formula	symmetry	case	experiment	theory	remark	result
lautite (CuAsS)	Pnma	Cl substituting for S, 1 in 8	-	HSE12	-	density of states within about 0.4 eV of the Fermi level 0.117 states/eV per atom
PdAu2Ag5	Pbam	-	-	DFT-HSE06	-	density of states within about 0.4 eV of the Fermi level 0.240 states/eV per atom
copper(II) sulfate	P-42c	-	CuSO4 (Pnma): ordered moment 0.83 μB (for Cu, 4.2 K)	vdW-DF	-	density of states within about 0.4 eV of the Fermi level 0.497 states/eV per atom; spin polarisation near the Fermi level -45.94 %; largest spin moment on one atom 0.552 μB
delta-FeAl3Si2	Pbcn	Al-site Ge (Ge(Al)) (10-fold site), 1 in 12	-	vdW-DF-C09	doubtful	density of states within about 0.4 eV of the Fermi level 0.255 states/eV per atom
Ba2AuCu	Amm2	neutral vacant Au site (Va(Au)), 24-atom cell	-	r²SCAN+D4	-	density of states within about 0.4 eV of the Fermi level 0.749 states/eV per atom
CoB	Pnma	-	-	DFT-PBEsol	-	density of states within about 0.4 eV of the Fermi level 0.379 states/eV per atom; shear modulus (Hill average) 163.1 GPa; Young's modulus (Hill average) 420.3 GPa; Poisson's ratio (Hill average) 0.288; longitudinal speed of sound in a polycrystal 8.435 km/s; transverse speed of sound in a polycrystal 4.602 km/s
Sc2RhGa8	P4/mmm	neutral vacant Sc site (Va(Sc)), 33-atom cell	-	r²SCAN+D3(BJ)-ATM	-	density of states within about 0.4 eV of the Fermi level 0.324 states/eV per atom
Sc4PdIn3	P4/mmm	Sc-site W (W(Sc)) (12-fold site), 25% W	-	MGGAC	-	density of states within about 0.4 eV of the Fermi level 0.893 states/eV per atom
LaCuP	Cmcm	-	-	vdW-DF-cx	-	density of states within about 0.4 eV of the Fermi level 0.611 states/eV per atom
Ru4BeSn7	Imma	far pair	-	DFT-HSE06	-	density of states within about 0.4 eV of the Fermi level 0.458 states/eV per atom
Hf2Ge	I4/mcm	Hf-site In (In(Hf)), 1 in 16	-	DFT-r2SCAN	-	density of states within about 0.4 eV of the Fermi level 0.448 states/eV per atom
IrWO5	Amm2	F substituting for O (next to 2 Ir and 1 W), 1 in 20	-	DFT-PBEsol	-	density of states within about 0.4 eV of the Fermi level 0.332 states/eV per atom
C15 YbCo2	-	-	-	HISS	-	density of states within about 0.4 eV of the Fermi level 0.358 states/eV per atom; spin polarisation near the Fermi level -46.41 %; largest spin moment on one atom 1.806 μB
Sn3BiTe4	R-3m	-	-	HISS	-	density of states within about 0.4 eV of the Fermi level 0.433 states/eV per atom
RuPtAl4	R-3m	neutral Ru-on-Al antisite (Ru(Al)) (10-fold site), 24-atom cell	-	mBEEF	-	density of states within about 0.4 eV of the Fermi level 0.542 states/eV per atom
TiCu2	Cmcm	(100) surface, 3.9 Å film	-	DFT-r2SCAN	-	density of states within about 0.4 eV of the Fermi level 1.037 states/eV per atom